DFT results

Within DFT-HSE06, Zr incorporated on the La sublattice (site 3 of 3) in La5BaSb6 (space group C2/m) (site fraction 1/15) is found to have an electronic density of states near the Fermi level (within about 0.4 eV) of 0.299 states/eV per atom.
NbWO4 (space group I41md) was studied in DFT-r2SCAN, where its electronic density of states near the Fermi level (within about 0.4 eV) equals 0.319 states/eV per atom.
Within r²SCAN+SOC, Pb substituting for Ta in Ti3Ta2C4 (space group C2/m) (1 in 6) is found to have an electronic density of states near the Fermi level (within about 0.4 eV) of 0.309 states/eV per atom.
Within DFT-HSE06, GaIr4Y4 (space group C2/m) is found to have an electronic density of states near the Fermi level (within about 0.4 eV) of 0.425 states/eV per atom.
A neutral Ir-on-Al antisite defect in ordered IrGa0.75Al0.25 (space group P4/mmm) (supercell of 32 atoms) was studied in r²SCAN+SOC, where its electronic density of states near the Fermi level (within about 0.4 eV) equals 0.383 states/eV per atom.
Within DFT-PBEsol, Zr substituting for Hf in Ca3Hf2TaN6 (space group C2/m) (1 in 6) (remark: doubtful: it relaxed to a cell whose proportions differ from the given one's by over 8%) is found to have an electronic density of states near the Fermi level (within about 0.4 eV) of 0.155 states/eV per atom.
Sn incorporated on the In sublattice in InPd5Se (space group P4/mmm) (site fraction 1/4) was studied in rev-vdW-DF2, where its electronic density of states near the Fermi level (within about 0.4 eV) equals 0.473 states/eV per atom.
Within DFT-PBEsol, W substituting for Cr in beta-Cr2N (space group P-31m) (1 in 18) is found to have an electronic density of states near the Fermi level (within about 0.4 eV) of 1.025 states/eV per atom.